[r²SCAN+U] NiHfF₆ (R3̄): elastic constant (C11) = 44.4 GPa, elastic constant (C12) = -23.5 GPa, elastic constant (C13) = 15.3 GPa, elastic constant (C33) = 76.4 GPa, elastic constant (C44) = 40.8 GPa, elastic constant (C14) = -19.6 GPa
[r²SCAN+U shifted to the HSE06 gap] Cu₂MnO₄ (I4₁/amd): refractive index at 589 nm (across c) = 5.37, refractive index at 589 nm (along c) = 2.61
[r²SCAN+rVV10] C4H6CuN6Na2O4 (P2/c): electrons per atom (filled shells, N 2p) = 3.2, band centre from the valence band top (filled shells, N 2p) = -4.78 eV, electrons per atom (filled shells, H 1s) = 0.6, band centre from the valence band top (filled shells, H 1s) = -5.15 eV
[r2SCAN] V₂MnCoIr₂Ga₂ (P4̄m2), 193Ir Mössbauer spectroscopy: mean isomer shift against Ir metal = 0.72 mm/s
[r²SCAN+rVV10] NaTlBa₂Br₆ (R3): distance to the next valence band = 0.75 eV
[r²SCAN+rVV10] Ba5Sb5As2 (C2/m): electrons per atom (filled shells, Ba 5p) = 6.0, band centre from the Fermi level (filled shells, Ba 5p) = -13.93 eV, electrons per atom (filled shells, Sb 5s) = 1.8, band centre from the Fermi level (filled shells, Sb 5s) = -8.87 eV, electrons per atom (filled shells, Sb 5p) = 4.1, band centre from the Fermi level (filled shells, Sb 5p) = -2.15 eV
[r2SCAN] α-cristobalite SiO₂ (P4₁2₁2): electron density of states mass = 0.54 m_e, effective density of conduction states at 300 K = 9.9e+18 per cm³, distance to the next conduction band = 2.96 eV, hole mass = 2.5 m_e, hole density of states mass = 2.2 m_e, effective density of valence states at 300 K = 8.2e+19 per cm³
[r²SCAN+rVV10] Ca₃Ce₂ThAs₆ (C2/m): nearest neighbours (Ce–As) = 2.92 Å, nearest neighbours (Th–As) = 2.96 Å, nearest neighbours (Ca–As) = 3.01 Å
[r2SCAN] Cs₃Au₂O₄ (C2): energy above hull = 0.0 meV/atom, cohesive energy = 3.24 eV/atom, density = 6.60 g/cm³, formation energy with spin-orbit coupling = -1.002 eV/atom
[r2SCAN] Ag₂SiF₈ (C2/m): distance to the next valence band of its spin = 0.02 eV
[r²SCAN shifted to the HSE06 gap] Ca₂PdO₄ (Pbam): refractive index at 589 nm (along a) = 2.34, refractive index at 589 nm (along b) = 2.36, refractive index at 589 nm (along c) = 2.58
[r²SCAN+U] pyrochlore Mn₂Sb₂O₇: mean electron effective mass = 0.32 m_e